## amorphous Hf0.5Zr0.5O1.71N0.19 on Si
r2SCAN with hybrid band edges results
remark: a learned potential made the glass; this method failed its lab check
conduction band step from the semiconductor to the insulator: 0.899 eV
valence band step from the insulator to the semiconductor: 2.864 eV

## orthorhombic perovskite-type YAlO3 (100) with a Pd (001) overlayer
r2SCAN+rVV10 results
equilibrium interface separation deq: 1.90 Å

## NiAl(110) on Na2O(110) (antifluorite structure)
r2SCAN+rVV10 results
remark: this method failed its lab check
interfacial cleavage energy: 1.37 J/m^2
metal–substrate work of adhesion Wa (not exceeding 2σ_metal): 1.37 J/m^2
θc: 108 degrees

## CuAl2-type Ta2Si (112) with a Pb (111) overlayer
r2SCAN+rVV10 results
interfacial cleavage energy: 1.98 J/m^2
metal–substrate work of adhesion Wa (not exceeding 2σ_metal): 0.93 J/m^2
θc: 0 degrees
equilibrium interface separation deq: 2.08 Å